Calculated properties

Compound & Symmetry & System & Functional & Result \\
\hline
In$_2$AlNAs$_2$ & Imm2 & - & PET-OMat-S (machine-learned potential) & E$_{form}$ -0.16 eV per atom \\
FeSnPb & Ima2 & - & PBEsol & density of electronic states g(E) within roughly 0.2 eV on either side of the Fermi level 0.706 states/eV per atom; spin polarization around the Fermi energy -27.83 %; maximum atom-resolved spin moment 1.914 Bohr magnetons \\
CrAu5 & Pm & - & r2SCAN & net magnetization 0.00 Bohr magnetons per atom \\
MnPd & P4/mmm & +1.5% uniaxial strain along [001] & optB86b-vdW & net magnetization 0.00 Bohr magnetons per atom \\
Co5Ni4 & I4/mmm & +1.5% shear strain between [001] and [110] & BEEF-vdW & density of electronic states g(E) within roughly 0.2 eV on either side of the Fermi level 1.004 states/eV per atom; spin polarization around the Fermi energy -71.25 %; maximum atom-resolved spin moment 1.660 Bohr magnetons \\
ordered Ba$_{1.5}$Sr$_{0.5}$GeO$_4$ & Amm2 & +1.5% shear deformation between [100] and [010] & HSE06 & theoretical minimum vertical band gap 4.425 eV; strain energy E$_s$ 0.558 meV atom⁻¹; shear component of the stress tensor 0.848 GPa \\
TaCo6Cu & P4/mmm & - & EAM (force field) & volume per atom 11.9 Å³ per atom \\
SrRh2SiGe & P4/nmm & - & HISS & theoretical electronic band gap 0.00 eV \\